freestanding Hf0.5Zr0.5O2 membrane with (101) faces and 8 cation layers, derived from the polar oIII polymorph (Pca2_1), 2 H2O adsorbed per side and 1 H⁺ moved to the negative side from the positive side for every 37 Å², alternately stacked Hf and Zr planes, polar direction parallel to c | r2SCAN+rVV10 (remark: not checked against measurements) | mean bond length in cation layer 1 (counted from the polarization's positive face): 2.066 Å | mean bond length in cation layer 2 (counted from the polarization's positive face): 2.140 Å | mean bond length in cation layer 3 (counted from the polarization's positive face): 2.140 Å | mean bond length in cation layer 4 (counted from the polarization's positive face): 2.140 Å | mean bond length in cation layer 5 (counted from the polarization's positive face): 2.140 Å | mean bond length in cation layer 6 (counted from the polarization's positive face): 2.139 Å
freestanding HfO2 membrane with (101) faces and 8 cation layers, derived from the polar oIII polymorph (Pca2_1), c-axis polarization, 36 Å² cell, 1 H2O added to each surface, 1 H⁺ relocated from the positively poled to the negatively poled surface | r2SCAN+rVV10 (remark: not checked against measurements) | mean bond length in cation layer 1 (counted from the polarization's positive face): 2.071 Å | mean bond length in cation layer 2 (counted from the polarization's positive face): 2.159 Å | mean bond length in cation layer 3 (counted from the polarization's positive face): 2.141 Å | mean bond length in cation layer 4 (counted from the polarization's positive face): 2.133 Å | mean bond length in cation layer 5 (counted from the polarization's positive face): 2.132 Å | mean bond length in cation layer 6 (counted from the polarization's positive face): 2.131 Å
M-phase (P21/c) ZrO2 (001) film with 8 layers of metal ions and vacuum on both sides, in-plane lattice constants optimized, areas taken before relaxation, unpassivated | r2SCAN+rVV10 (remark: not checked against measurements) | mean bond length in cation layer 1 (counted from the surface, mean of both faces): 2.060 Å | mean bond length in cation layer 2 (counted from the surface, mean of both faces): 2.120 Å | mean bond length in cation layer 3 (counted from the surface, mean of both faces): 2.127 Å | mean bond length in cation layer 4 (counted from the surface, mean of both faces): 2.131 Å
isolated Al2O3(001) slab of 5 cation layers built from the θ phase (C2/m), bare slab, Miller indices for a 11.8 × 2.9 × 5.6 Å cell | r2SCAN+rVV10 (remark: not checked against measurements) | mean bond length in cation layer 1 (counted from the face with the higher vacuum level): 1.777 Å | mean bond length in cation layer 2 (counted from the face with the higher vacuum level): 1.835 Å | mean bond length in cation layer 3 (counted from the face with the higher vacuum level): 1.857 Å | mean bond length in cation layer 4 (counted from the face with the higher vacuum level): 1.816 Å | mean bond length in cation layer 5 (counted from the face with the higher vacuum level): 1.800 Å
isolated TiO2(112) slab of 6 cation layers cleaved from bulk anatase (I41/amd), 29 Å² surface cell, 3 HF added to each of the top and bottom faces | r2SCAN+rVV10 (remark: not checked against measurements) | mean bond length in cation layer 1 (counted from the surface, mean of both faces): 1.912 Å | mean bond length in cation layer 2 (counted from the surface, mean of both faces): 1.945 Å | mean bond length in cation layer 3 (counted from the surface, mean of both faces): 1.946 Å
freestanding (11-20)-oriented film of wurtzite ZnO (P63mc, 10 cation layers thick), 29 Å² surface cell, 1 HCl added to each of the top and bottom faces | r2SCAN+rVV10 (remark: not checked against measurements) | mean bond length in cation layer 1 (counted from the surface, mean of both faces): 1.990 Å | mean bond length in cation layer 2 (counted from the surface, mean of both faces): 1.964 Å | mean bond length in cation layer 3 (counted from the surface, mean of both faces): 1.971 Å | mean bond length in cation layer 4 (counted from the surface, mean of both faces): 1.969 Å | mean bond length in cation layer 5 (counted from the surface, mean of both faces): 1.969 Å
free-standing β-Ga2O3 (010) slab (C2/m phase) with 10 cation layers, indexing cell: 12.2 × 3.0 × 5.8 Å, surface substitution: O → 2 F, count on each face: 2 per 69 Å² cell | r2SCAN+rVV10 (remark: not checked against measurements) | mean bond length in cation layer 1 (counted from the face with the higher vacuum level): 1.859 Å | mean bond length in cation layer 2 (counted from the face with the higher vacuum level): 1.934 Å | mean bond length in cation layer 3 (counted from the face with the higher vacuum level): 1.925 Å | mean bond length in cation layer 4 (counted from the face with the higher vacuum level): 1.929 Å | mean bond length in cation layer 5 (counted from the face with the higher vacuum level): 1.929 Å | mean bond length in cation layer 6 (counted from the face with the higher vacuum level): 1.929 Å